Simulation summary

We ran PBEsol on HSE06 bands+SOC on wurtzite BP (under biaxial strain of -2% in the (0001) plane) and found that its hole mobility μ⊥ at 300 K (perpendicular to the strain plane) is 1608 cm2/V·s. Experimentally, unstrained BP (F-43m) has a hole mobility of 70 cm²/(V s) (300 K).
When GaBP2 (space group R3m) (+1.5% biaxial strain in the (10-10) plane) is calculated with PBEsol on HSE06 bands+SOC (remark: doubtful), the hole mobility μ⊥ at 300 K (perpendicular to the strain plane) is 1198 cm2/V·s.
We ran PBEsol on HSE06 bands+SOC on ordered Ga0.5Al0.5As (space group P3m1, trigonal) (under biaxial strain of +1.5% in the (0001) plane) (remark: doubtful) and found that its hole mobility μ⊥ at 300 K (perpendicular to the strain plane) is 189.2 cm2/V·s.